Calculated properties

Compound  Space group  Case  Theory  Remark  Result  experimental value
Hf2PtSe4Te2  P3m1  -  optB88-vdW  doubtful: it includes the strain energy of another functional's geometry  enthalpy of formation -0.93 eV atom⁻¹  -
YAgNiB2C  I-4m2  -  GGA-PBEsol  -  electron-phonon resistivity at 300 K 36.1 uOhm cm  -
Co4Al4SiGe3  I4mm  -  GGA-PBEsol  -  V/N 13.7 Å³ per atom  -
CdBe3SeTe3  Amm2  -  evGW0@r2SCAN  -  calculated direct gap E_g,dir 3.076 eV  -
Mg7In  Fm-3m  -  PET-OMAD-S (machine-learned potential)  -  aggregate compressional wave velocity V_P 4.837 km s⁻¹; transverse acoustic velocity v_T in polycrystalline form 2.468 km s⁻¹; θ_D^el 292.0 K  -
MgCu2SiS4  I-42m  +2.25% biaxial (001) strain at constant perpendicular cell length  r2SCAN+D3(BJ)  -  frequency of the lowest Γ-point optical mode (negative values denote imaginary frequencies) 84.50 1/cm; mean electronic dielectric constant ε_∞ 6.026; directionally averaged long-wavelength refractive index 2.455  -
Rb2HgSe  Fm-3m  -  vdW-DF  -  incompressibility 21 GPa  -
MgZn4S4Se  R3m  -  DFT-LDA  -  enthalpy of formation -0.95 eV atom⁻¹  -
Ga4AlSb5  Imm2  -  WC  -  V/N 28.7 Å³ per atom  -
CaCdOS  P63mc  -  AM05  -  effective mass of electrons 0.25 mₑ  -
ZrTiNSe  R3m  on the lattice of ZrTiCSe  DFT-LDA  -  D(E) averaged from about 0.2 eV below to about 0.2 eV above E_F 0.562 states/eV per atom; average Fermi velocity 3.999 10⁵ m/s  -
Ir2AuZn3  P4/mmm  -  PET-OMAD-S (machine-learned potential)  -  modulus of rigidity (Hill average) 63.24 GPa; VRH Young's modulus 170.3 GPa; elastic constant C11 222.3 GPa; elastic constant C12 169.8 GPa; elastic constant C13 154.9 GPa; elastic constant C33 261.7 GPa  -
MgZnHgCl6  Cm  -  r2SCAN+D3(BJ)  doubtful  m_h* (harmonic average over directions) 1.221 mₑ  -
Zn3SSe2  P3m1  -  MVS  -  calculated direct gap E_g,dir 2.740 eV  -
chalcopyrite AgAlSe2  I-42d  -  DD-RSH-CAM  -  calculated direct gap E_g,dir 2.821 eV  band gap = 2.55 eV (chalcopyrite)
In2AlP3  P-3m1  -3% biaxial strain in the (0001) plane, other dimensions held  HSE  -  calculated bandgap energy 0.00 eV  -